DFT results

InGaPSb in P2221; r2SCAN; Voigt–Reuss–Hill shear modulus: 33.13 GPa; Young's modulus (Voigt–Reuss–Hill average): 83.68 GPa; Poisson's ratio from the Hill-averaged bulk and shear moduli: 0.263; empirical-model Hv: 5.002 GPa; polycrystalline longitudinal sound velocity: 4.473 km s⁻¹; v_t (polycrystal): 2.537 km s⁻¹
Hg3 I3 N1 in Pm; PET-OMAD-S (machine-learned potential); Voigt–Reuss–Hill shear modulus: 7.00 GPa; Young's modulus (Voigt–Reuss–Hill average): 19.25 GPa; Poisson's ratio from the Hill-averaged bulk and shear moduli: 0.375; polycrystalline longitudinal sound velocity: 2.110 km s⁻¹; v_t (polycrystal): 0.944 km s⁻¹; Θ_D (elastic): 101.9 K
C1 Hf1 Ni1 in P-62m; PBEsol; Voigt–Reuss–Hill shear modulus: 111.3 GPa; Young's modulus (Voigt–Reuss–Hill average): 291.9 GPa; C11: 375.4 GPa; C12: 200.4 GPa; C13: 187.4 GPa; C33: 414.3 GPa
N1 Pd1 V2 in R-3m; PET-OMat-S (machine-learned potential); Voigt–Reuss–Hill shear modulus: 89.68 GPa; Young's modulus (Voigt–Reuss–Hill average): 233.3 GPa; C11: 339.9 GPa; C12: 101.7 GPa; C13: 134.6 GPa; C33: 337.1 GPa
Sr2SbSnP in P21/m; PET-MAD-S 1.6 (machine-learned potential); Voigt–Reuss–Hill shear modulus: 14.40 GPa; Young's modulus (Voigt–Reuss–Hill average): 37.96 GPa; Poisson's ratio from the Hill-averaged bulk and shear moduli: 0.318; polycrystalline longitudinal sound velocity: 3.501 km s⁻¹; v_t (polycrystal): 1.807 km s⁻¹; Θ_D (elastic): 186.6 K
Al1 La1 Mg1 Y1 in F-43m; MACE-MPA-0 (machine-learned potential); Voigt–Reuss–Hill shear modulus: 30.44 GPa; Young's modulus (Voigt–Reuss–Hill average): 75.80 GPa; C11: 71.36 GPa; C12: 38.64 GPa; C44: 46.08 GPa; Poisson's ratio from the Hill-averaged bulk and shear moduli: 0.245
Cu1 N1 Sr1 in P4_2/mmc; PBEsol; Voigt–Reuss–Hill shear modulus: 44.28 GPa; Young's modulus (Voigt–Reuss–Hill average): 114.5 GPa; C11: 215.9 GPa; C12: 40.17 GPa; C13: 48.67 GPa; C33: 137.4 GPa
Au1 Pt1 Sr8 in C2/m; PET-OMat-S (machine-learned potential); Voigt–Reuss–Hill shear modulus: 7.26 GPa; Young's modulus (Voigt–Reuss–Hill average): 18.60 GPa; frequency of the highest optical mode at Γ in the computed cell: 125.7 cm^-1; alloy formation enthalpy from the P2/m parent compounds Sr4Pt and Sr4Au: -1.551 meV per atom; Poisson's ratio from the Hill-averaged bulk and shear moduli: 0.281; polycrystalline longitudinal sound velocity: 2.492 km s⁻¹
In1 La1 Se2 in Pmn2_1; PET-OMat-S (machine-learned potential); Voigt–Reuss–Hill shear modulus: 25.05 GPa; Young's modulus (Voigt–Reuss–Hill average): 63.69 GPa; Poisson's ratio from the Hill-averaged bulk and shear moduli: 0.271; polycrystalline longitudinal sound velocity: 3.573 km s⁻¹; v_t (polycrystal): 2.003 km s⁻¹; Θ_D (elastic): 220.2 K
Al1 Ga1 In2 Sb4 in I-4; PBEsol; Voigt–Reuss–Hill shear modulus: 25.11 GPa; Young's modulus (Voigt–Reuss–Hill average): 64.06 GPa; C11: 70.68 GPa; C12: 36.11 GPa; C13: 36.10 GPa; C33: 70.19 GPa
Hf1 N4 Ru3 in Pm-3m; PET-OMat-S (machine-learned potential); Voigt–Reuss–Hill shear modulus: 31.17 GPa; Young's modulus (Voigt–Reuss–Hill average): 90.17 GPa; C11: 450.5 GPa; C12: 194.7 GPa; C44: 5.03 GPa; Poisson's ratio from the Hill-averaged bulk and shear moduli: 0.446
Co1 Mg1 Mn3 O8 in P6_3mc; PBEsol (remark: not the ground state); Voigt–Reuss–Hill shear modulus: 72.22 GPa; Young's modulus (Voigt–Reuss–Hill average): 189.0 GPa; C11: 329.1 GPa; C12: 131.1 GPa; C13: 104.4 GPa; C33: 198.4 GPa
As2 Mo1 Nb1 in Imm2; PET-OMat-S (machine-learned potential); Voigt–Reuss–Hill shear modulus: 84.62 GPa; Young's modulus (Voigt–Reuss–Hill average): 217.8 GPa; Poisson's ratio from the Hill-averaged bulk and shear moduli: 0.287; polycrystalline longitudinal sound velocity: 5.870 km s⁻¹; v_t (polycrystal): 3.209 km s⁻¹; Θ_D (elastic): 413.4 K
Li1 Rb1 Se1 in P4/nmm; LDA; Voigt–Reuss–Hill shear modulus: 14.19 GPa; Young's modulus (Voigt–Reuss–Hill average): 36.27 GPa; C11: 53.81 GPa; C12: 11.59 GPa; C13: 18.10 GPa
Mo1 Nb1 Ni4 Si6 in Pm; MACE-MPA-0 (machine-learned potential) (remark: doubtful: it relaxed to a cell whose proportions differ from the given one's by over 8%); Voigt–Reuss–Hill shear modulus: 43.25 GPa; Young's modulus (Voigt–Reuss–Hill average): 119.1 GPa; frequency of the highest optical mode at Γ in the computed cell: 383.6 cm^-1; alloy formation enthalpy from the R3m parent compounds MoNi2Si3 and NbNi2Si3: -25.95 meV per atom; Poisson's ratio from the Hill-averaged bulk and shear moduli: 0.377; polycrystalline longitudinal sound velocity: 6.095 km s⁻¹
Hg1 Pb1 S2 in C2/m; LDA (remark: doubtful: the cell is unstable against strain in DFT); Voigt–Reuss–Hill shear modulus: 10.86 GPa; Young's modulus (Voigt–Reuss–Hill average): 30.66 GPa; Poisson's ratio from the Hill-averaged bulk and shear moduli: 0.412
O8 Pb1 Si2 Sn1 in C2/m; PET-OMAD-S (machine-learned potential); Voigt–Reuss–Hill shear modulus: 105.6 GPa; Young's modulus (Voigt–Reuss–Hill average): 272.5 GPa; Poisson's ratio from the Hill-averaged bulk and shear moduli: 0.291; polycrystalline longitudinal sound velocity: 7.249 km s⁻¹; v_t (polycrystal): 3.938 km s⁻¹; Θ_D (elastic): 599.8 K
Ag1 P1 Sr2 in R-3m; PET-OMat-S (machine-learned potential); Voigt–Reuss–Hill shear modulus: 15.78 GPa; Young's modulus (Voigt–Reuss–Hill average): 39.52 GPa; C11: 54.43 GPa; C12: 16.73 GPa; C13: 17.02 GPa; C33: 34.15 GPa
Ba1 Cu1 Ni1 Si1 in P6_3mc; PET-OMat-S (machine-learned potential); Voigt–Reuss–Hill shear modulus: 27.49 GPa; Young's modulus (Voigt–Reuss–Hill average): 72.18 GPa; C11: 146.1 GPa; C12: 56.37 GPa; C13: 22.67 GPa; C33: 102.4 GPa
Br6 Li1 Rb2 Rh1 in P-3m1; PBEsol; Voigt–Reuss–Hill shear modulus: 4.87 GPa; Young's modulus (Voigt–Reuss–Hill average): 12.85 GPa; C11: 27.66 GPa; C12: 8.79 GPa; C13: 3.01 GPa
ScPtCd in I4mm; PET-OMat-S (machine-learned potential); Voigt–Reuss–Hill shear modulus: 41.15 GPa; Young's modulus (Voigt–Reuss–Hill average): 108.3 GPa; C11: 135.1 GPa; C12: 105.8 GPa; C13: 68.04 GPa; C33: 133.3 GPa
Ba3CdN2O in P4/mmm; PBEsol; Voigt–Reuss–Hill shear modulus: 31.14 GPa; Young's modulus (Voigt–Reuss–Hill average): 79.99 GPa; C11: 92.76 GPa; C12: 35.25 GPa; C13: 39.78 GPa
Hg1 K2 Sn1 Te4 in I-42m; PBEsol; Voigt–Reuss–Hill shear modulus: 9.60 GPa; Young's modulus (Voigt–Reuss–Hill average): 24.62 GPa; C11: 31.51 GPa; C12: 13.53 GPa; C13: 9.19 GPa
Ag1 Hf1 in Pmma; PET-OMAD-S (machine-learned potential); Voigt–Reuss–Hill shear modulus: 27.87 GPa; Young's modulus (Voigt–Reuss–Hill average): 77.63 GPa; Poisson's ratio from the Hill-averaged bulk and shear moduli: 0.393; polycrystalline longitudinal sound velocity: 3.529 km s⁻¹; v_t (polycrystal): 1.483 km s⁻¹; Θ_D (elastic): 187.9 K